MgSc in R3̄m was studied in LDA, where its density of states within about 0.4 eV of the Fermi level equals 1.118 states/eV per atom.